r2SCAN meta-GGA run on Lu2Cu2In (space group P4/mbm, no. 127) finished: net magnetic moment = 0.00 μB per atom
r2SCAN meta-GGA run on Sm3CuGeS7 (space group P63, no. 173) (remark: 4f moments left out) finished: net magnetic moment = 0.00 μB per atom